Calculated properties

At the r²SCAN+rVV10 level, NiIBr (I4/m) shows a largest local moment of 1.44 μB, a magnetisation μ0M of 0.00 T and an energy by which FM order is favored over the best competing order of -55.9 meV per magnetic atom. According to GGA-PBE, UOTe (P4/nmm) has a largest local moment of 1.71 μB, a magnetisation μ0M of 0.35 T, a spin polarization ratio at the Fermi energy (absolute value) of 100 % and an energy by which FM order is favored over the best competing order of 17 meV per magnetic atom. Experiment gives it an ordered moment of 2 μB (PbFCl type, for U). According to r²SCAN, TcIrFe₂O₈ (Cmm2) has a largest local moment of 3.71 μB, a magnetisation μ0M of 0.00 T, a spin polarization ratio at the Fermi energy (absolute value) of 90 % and an energy by which FM order is favored over the best competing order of -111.5 meV per magnetic atom. At the r²SCAN+rVV10 level, NiVO3 (R-3) (remark: the magnetic order is undecided) shows a largest local moment of 1.54 μB and a magnetisation μ0M of 0.00 T.